- Rb<sub>2</sub>KAg<sub>3</sub>C<sub>6</sub> (space group C2/m, No. 12): r²SCAN mean distance from K to its 8 nearest neighbours 3.145 Å, mean distance from Rb to its 8 nearest neighbours 3.210 Å
- Cs<sub>4</sub>K<sub>3</sub>RbHg<sub>4</sub>Te<sub>4</sub> (space group P222, No. 16): HSE06 mean distance from K to its 8 nearest neighbours 3.748 Å